Relaxed structures from a DFT study of atomic H adsorbed on Si-terminated MnP-type RhSi(011) (axes b < a < c) precovered with 10.1 Si per nm²

They can include metastable forms and reference structures, such as a clean host or a free molecule. Learned potentials proposed many of the starting structures, and made any amorphous part.

A slab (HRh48Si64), relaxed in rev-vdW-DF2 with the first 48 atoms held:
113
Lattice="13.2151 0 0 -5.5688 11.9845 0 0 0 25" pbc="T T F"
Si 12.645 1.027 6
Si 5.431 1.414 6
Si 7.949 4.023 6
Si 0.735 4.41 6
Si 3.253 7.019 6
Si 9.255 7.406 6
Si -1.443 10.016 6
Si 4.559 10.403 6
Rh 10.353 0.718 6.726
Rh 1.421 2.201 6.726
Rh 5.657 3.714 6.726
Rh 9.94 5.197 6.726
Rh 0.961 6.71 6.726
Rh 5.244 8.194 6.726
Rh -3.735 9.707 6.726
Rh 0.548 11.19 6.726
Rh 3.475 0.243 6.992
Rh 7.711 1.756 6.992
Rh -1.221 3.239 6.992
Rh 3.015 4.752 6.992
Rh 7.298 6.235 6.992
Rh -1.681 7.748 6.992
Rh 2.602 9.231 6.992
Rh 6.838 10.744 6.992
Si 3.701 2.543 7.718
Si 9.702 2.93 7.718
Si -0.995 5.539 7.718
Si 5.006 5.926 7.718
Si 7.524 8.535 7.718
Si 0.31 8.922 7.718
Si 2.828 11.531 7.718
Si -4.386 11.918 7.718
Si 0.161 2.173 8.795
Si 6.162 2.559 8.795
Si 8.68 5.169 8.795
Si 1.466 5.556 8.795
Si 3.984 8.165 8.795
Si -3.23 8.552 8.795
Si -0.712 11.161 8.795
Si 5.289 11.548 8.795
Rh 6.848 0.35 9.521
Rh 11.084 1.863 9.521
Rh 2.152 3.346 9.521
Rh 6.388 4.859 9.521
Rh -2.544 6.343 9.521
Rh 1.692 7.856 9.521
Rh 5.975 9.339 9.521
Rh -3.004 10.852 9.521
Rh 4.226 1.409 9.795
Rh 8.443 2.924 9.806
Rh -0.473 4.4 9.786
Rh 3.763 5.923 9.808
Rh 8.049 7.405 9.785
Rh -0.949 8.913 9.793
Rh 3.351 10.389 9.78
Rh 7.587 11.926 9.852
Si 9.106 0.736 10.479
Si 1.957 1.094 10.504
Si 4.433 3.725 10.505
Si 10.455 4.079 10.52
Si -0.273 6.717 10.486
Si 5.78 7.066 10.51
Si 8.247 9.707 10.486
Si 1.074 10.074 10.489
Si 5.646 0.422 11.582
Si 11.625 0.781 11.626
Si 0.961 3.41 11.613
Si 6.943 3.793 11.609
Si 9.488 6.364 11.596
Si 2.257 6.766 11.577
Si 4.771 9.35 11.585
Si -2.471 9.784 11.603
Rh -1.355 3.077 12.347
Rh 7.202 6.097 12.329
Rh 3.34 0.108 12.37
Rh 2.954 4.57 12.387
Rh -1.792 7.554 12.408
Rh 2.483 9.061 12.379
Rh 6.734 10.547 12.442
Rh 7.644 1.6 12.486
Rh 0.259 5.58 12.531
Rh 8.777 8.559 12.54
Rh -0.2 10.074 12.522
Rh 4.055 11.514 12.459
Rh 0.689 1.125 12.611
Rh 4.975 2.596 12.581
Rh 9.215 4.093 12.635
Rh 4.548 7.075 12.621
Si -4.247 10.811 13.328
Si 9.96 1.848 13.397
Si 2.695 2.268 13.366
Si -2.05 5.317 13.402
Si 0.522 7.884 13.369
Si 1.767 11.281 13.362
Si 5.316 4.919 13.453
Si 6.464 8.306 13.457
Si 3.008 7.71 14.349
Si 6.132 1.463 14.381
Si -0.423 2.282 14.421
Si 7.74 4.991 14.406
Si 1.788 5.548 14.437
Si -2.979 8.104 14.401
Si 5.37 10.869 14.406
Si -0.894 11.418 14.424
Si 3.159 10.047 14.847
Si 2.352 0.221 14.869
Si 3.623 3.912 14.858
Si 8.159 2.677 14.95
Si -0.391 4.616 14.971
Si 8.046 7.29 14.955
Si -0.84 9.045 15.024
Si 11.1 1.002 15.41
H 10.697 1.244 16.831

A slab (HRh48Si64), relaxed in rev-vdW-DF2 with the first 48 atoms held:
113
Lattice="13.2151 0 0 -5.5688 11.9845 0 0 0 25" pbc="T T F"
Si 12.645 1.027 6
Si 5.431 1.414 6
Si 7.949 4.023 6
Si 0.735 4.41 6
Si 3.253 7.019 6
Si 9.255 7.406 6
Si -1.443 10.016 6
Si 4.559 10.403 6
Rh 10.353 0.718 6.726
Rh 1.421 2.201 6.726
Rh 5.657 3.714 6.726
Rh 9.94 5.197 6.726
Rh 0.961 6.71 6.726
Rh 5.244 8.194 6.726
Rh -3.735 9.707 6.726
Rh 0.548 11.19 6.726
Rh 3.475 0.243 6.992
Rh 7.711 1.756 6.992
Rh -1.221 3.239 6.992
Rh 3.015 4.752 6.992
Rh 7.298 6.235 6.992
Rh -1.681 7.748 6.992
Rh 2.602 9.231 6.992
Rh 6.838 10.744 6.992
Si 3.701 2.543 7.718
Si 9.702 2.93 7.718
Si -0.995 5.539 7.718
Si 5.006 5.926 7.718
Si 7.524 8.535 7.718
Si 0.31 8.922 7.718
Si 2.828 11.531 7.718
Si -4.386 11.918 7.718
Si 0.161 2.173 8.795
Si 6.162 2.559 8.795
Si 8.68 5.169 8.795
Si 1.466 5.556 8.795
Si 3.984 8.165 8.795
Si -3.23 8.552 8.795
Si -0.712 11.161 8.795
Si 5.289 11.548 8.795
Rh 6.848 0.35 9.521
Rh 11.084 1.863 9.521
Rh 2.152 3.346 9.521
Rh 6.388 4.859 9.521
Rh -2.544 6.343 9.521
Rh 1.692 7.856 9.521
Rh 5.975 9.339 9.521
Rh -3.004 10.852 9.521
Rh 4.224 1.416 9.803
Rh 8.45 2.928 9.833
Rh -0.461 4.41 9.778
Rh 3.761 5.919 9.796
Rh 8.027 7.388 9.834
Rh -0.945 8.918 9.789
Rh 3.36 10.405 9.809
Rh 7.592 11.903 9.795
Si 10.467 4.099 10.449
Si 1.932 1.091 10.522
Si 4.439 3.73 10.496
Si -0.264 6.718 10.476
Si 5.779 7.045 10.528
Si 8.25 9.692 10.528
Si 1.075 10.078 10.486
Si 9.114 0.711 10.57
Si 11.653 0.805 11.531
Si 5.656 0.424 11.579
Si 0.974 3.405 11.617
Si 6.937 3.863 11.643
Si 9.43 6.382 11.598
Si 2.252 6.764 11.569
Si 4.797 9.392 11.587
Si -2.462 9.798 11.604
Rh -1.362 3.102 12.26
Rh -1.811 7.54 12.329
Rh 3.336 0.129 12.376
Rh 2.953 4.569 12.368
Rh 2.498 9.085 12.36
Rh 6.801 10.625 12.407
Rh 7.681 1.601 12.481
Rh 9.214 4.096 12.538
Rh 0.242 5.575 12.544
Rh -0.189 10.07 12.532
Rh 4.987 2.577 12.553
Rh 4.516 7.093 12.573
Rh 0.672 1.163 12.672
Rh 7.204 6.127 12.737
Rh 8.782 8.576 12.68
Rh 4.191 11.579 12.678
Si -2.044 5.316 13.347
Si 1.793 11.301 13.331
Si 9.995 1.938 13.425
Si 2.724 2.274 13.428
Si 5.2 4.914 13.399
Si 0.514 7.891 13.361
Si 6.407 8.383 13.399
Si -4.162 10.842 13.354
Si 11.756 0.198 14.233
Si 2.945 7.686 14.328
Si 6.169 1.513 14.375
Si -0.557 2.39 14.374
Si 1.744 5.529 14.447
Si -2.731 8.144 14.395
Si -0.807 11.451 14.44
Si 8.167 4.83 14.523
Si 5.454 10.079 14.795
Si 2.474 0.21 14.913
Si 3.591 3.971 14.889
Si 8.438 7.11 14.885
Si 3.064 10.008 14.874
Si 8.27 2.501 15.07
Si -0.495 4.739 15.095
Si -0.652 9.122 15.125
H 7.664 7.671 16.036

A slab (Rh48Si64), relaxed in rev-vdW-DF2 with the first 48 atoms held:
112
Lattice="13.2151 0 0 -5.5688 11.9845 0 0 0 25" pbc="T T F"
Si 12.645 1.027 6
Si 5.431 1.414 6
Si 7.949 4.023 6
Si 0.735 4.41 6
Si 3.253 7.019 6
Si 9.255 7.406 6
Si -1.443 10.016 6
Si 4.559 10.403 6
Rh 10.353 0.718 6.726
Rh 1.421 2.201 6.726
Rh 5.657 3.714 6.726
Rh 9.94 5.197 6.726
Rh 0.961 6.71 6.726
Rh 5.244 8.194 6.726
Rh -3.735 9.707 6.726
Rh 0.548 11.19 6.726
Rh 3.475 0.243 6.992
Rh 7.711 1.756 6.992
Rh -1.221 3.239 6.992
Rh 3.015 4.752 6.992
Rh 7.298 6.235 6.992
Rh -1.681 7.748 6.992
Rh 2.602 9.231 6.992
Rh 6.838 10.744 6.992
Si 3.701 2.543 7.718
Si 9.702 2.93 7.718
Si -0.995 5.539 7.718
Si 5.006 5.926 7.718
Si 7.524 8.535 7.718
Si 0.31 8.922 7.718
Si 2.828 11.531 7.718
Si -4.386 11.918 7.718
Si 0.161 2.173 8.795
Si 6.162 2.559 8.795
Si 8.68 5.169 8.795
Si 1.466 5.556 8.795
Si 3.984 8.165 8.795
Si -3.23 8.552 8.795
Si -0.712 11.161 8.795
Si 5.289 11.548 8.795
Rh 6.848 0.35 9.521
Rh 11.084 1.863 9.521
Rh 2.152 3.346 9.521
Rh 6.388 4.859 9.521
Rh -2.544 6.343 9.521
Rh 1.692 7.856 9.521
Rh 5.975 9.339 9.521
Rh -3.004 10.852 9.521
Rh 4.219 1.409 9.795
Rh 8.444 2.929 9.799
Rh -0.47 4.403 9.774
Rh 3.766 5.918 9.806
Rh 8.049 7.409 9.786
Rh -0.949 8.917 9.792
Rh 3.353 10.381 9.764
Rh 7.585 11.914 9.854
Si 9.105 0.736 10.448
Si 1.943 1.095 10.531
Si 4.436 3.717 10.524
Si 10.457 4.083 10.512
Si -0.271 6.719 10.474
Si 5.778 7.066 10.52
Si 8.234 9.709 10.504
Si 1.079 10.073 10.482
Si 5.637 0.43 11.579
Si 11.656 0.767 11.599
Si 0.971 3.406 11.625
Si 6.944 3.797 11.613
Si 9.488 6.366 11.594
Si 2.27 6.761 11.575
Si 4.799 9.346 11.603
Si -2.481 9.794 11.602
Rh -1.348 3.098 12.304
Rh 7.223 6.11 12.328
Rh 3.338 0.121 12.365
Rh 2.956 4.566 12.392
Rh -1.794 7.56 12.385
Rh 2.491 9.051 12.358
Rh 4.038 11.501 12.404
Rh 7.645 1.586 12.451
Rh 0.262 5.587 12.517
Rh -0.206 10.07 12.505
Rh 4.995 2.616 12.622
Rh 9.217 4.073 12.633
Rh 4.559 7.059 12.643
Rh 8.783 8.578 12.551
Rh 6.713 10.565 12.559
Rh 0.674 1.135 12.678
Si 10.022 1.801 13.292
Si 2.696 2.274 13.388
Si -2.065 5.336 13.407
Si 0.527 7.885 13.358
Si -4.242 10.819 13.362
Si 1.754 11.265 13.35
Si 5.362 4.917 13.507
Si 6.479 8.29 13.451
Si 3.012 7.734 14.35
Si 6.183 1.433 14.386
Si -0.692 2.211 14.441
Si 7.745 4.947 14.418
Si 1.774 5.558 14.43
Si -2.961 8.064 14.399
Si 5.268 11.233 14.438
Si -0.888 11.408 14.419
Si 3.174 10.085 14.819
Si 2.378 0.244 14.874
Si 8.279 2.595 14.863
Si 3.61 3.935 14.866
Si -0.411 4.556 14.892
Si 8.056 7.25 14.936
Si -0.832 9.034 15.011
Si 10.677 1.306 15.709
